{"compound": "TaNbN2", "space_group": "P-6", "method": "MACE-MPA-0 (machine-learned potential)", "bulk modulus B_0 [GPa]": 354}
{"compound": "YSc2InN4", "space_group": "R-3m, rhombohedral", "method": "MACE-MPA-0 (machine-learned potential)", "bulk modulus B_0 [GPa]": 175}